Computed values

Task: estimate the PBEsol result for amorphous Ru65Nb35 (melt-quenched) (remark: a learned potential made the glass).
Answer: minimum Nb–Nb pair distance r_min 2.68 Å, closest Nb···Ru contact 2.40 Å and minimum Ru–Ru pair distance r_min 2.38 Å